1. orthorhombic Mg6MnO8 [#63]: HSE06 calculated band gap Eg 4.4 eV
2. CsCuWTe4 [I-4]: r2SCAN net magnetization 0.0 μ_B/atom